Simulation summary

Within hybrid DFT (HSE06), SrAuAs [I4_1md] (remark: doubtful: it includes the strain energy of another functional's geometry) is found to have a heat of formation of -0.9 eV/atom.
Pt2AuSn6 [P-31m] was studied in SevenNet-l3i5 (machine-learned potential), where its G_VRH equals 8.89 GPa, its VRH-averaged elastic modulus E equals 25.65 GPa, its elastic modulus C11 equals 81.98 GPa, its elastic modulus C12 equals 68.35 GPa, its elastic modulus C13 equals 72.40 GPa and its elastic modulus C33 equals 92.27 GPa.
Ru substituting for In (site 2 of 3) in In2AlP3 [C2] (1 in 16) was studied in r2SCAN0 (remark: doubtful), where its theoretical largest spacing between adjacent energy levels near the Fermi level equals 1.509 eV and its theoretical HOMO-LUMO energy gap ΔEHL equals 1.509 eV.
Within DFT (PBEsol), a neutral O vacancy (2-fold site) in a sheet of HfMo2O8 (33-atom cell) (remark: doubtful: the cell isn't fully relaxed) is found to have a theoretical largest spacing between adjacent energy levels near the Fermi level of 2.360 eV and a theoretical HOMO-LUMO energy gap ΔEHL of 1.130 eV.